Nb12Se3S [Fm-3] was studied in SevenNet-l3i5 (machine-learned potential), where its formation energy from the elements equals -0.26 eV atom⁻¹. The (100) face of FeGeNb [Pnma] (12.5 Å thick layer) was studied in GGA-PBEsol, where its mean density of states in a window of roughly ±0.2 eV centred on EF equals 0.962 states/eV per atom. Within GGA-PBEsol, the (001) face of BiInO3 (bismuth indate) [Pnma] (5.6 Å thick layer) is found to have an ionization potential of 5.45 eV. A neutral Mg-on-La antisite in Mg6LaCu2 [P4/mmm] (72-atom cell, from the pure elements) was studied in HSE (remark: doubtful: it includes the strain energy of another functional's geometry), where its formation energy equals 1.37 eV.